Simulation summary

crystal, symmetry, system, functional, remark, γ_surf [J m-2]
strontium orthosilicate(110), #11, 7.7 Å film, r²SCAN, -, 1.16
Mg4RhPd2Au, R-3m, "(11-20) surface, 6.7 Å film", PET-OMat-S (machine-learned potential), -, 1.05
Fe3Co5, P3m1, "(11-20) surface, 3.7 Å film", HSE06, doubtful: it includes the strain energy of another functional's geometry, 1.29
Li2GeF6, P42/mnm, "(100) surface, 9.2 Å film", N12, doubtful: it includes the strain energy of another functional's geometry, 0.77
La3N2S(11-20), #164, 5.7 Å film, r2SCAN+SOC, -, 1.31
NbMo6(10-11), #166, 7.6 Å film, PBEsol, -, 3.47
CuAl5(110), #47, 11.2 Å film, mBEEF, doubtful: it includes the strain energy of another functional's geometry, 0.82
LaY4Ag(110), #123, 10.1 Å film, mBEEF, doubtful: it includes the strain energy of another functional's geometry, 0.82